O vacancy with added H near the interface of monoclinic HfO2(001) on amorphous SiO2, 2.0 Å into the amorphous SiO2 from interface 1 by DFT (r2SCAN) (remark: one site in one model; includes a wider rearrangement of the stack; not checked against measurements) -> binding energy (positive if bound) relative to interstitial H 3.2 Å into the amorphous SiO2 (Fermi level at mid-gap of monoclinic HfO2) 0.11 eV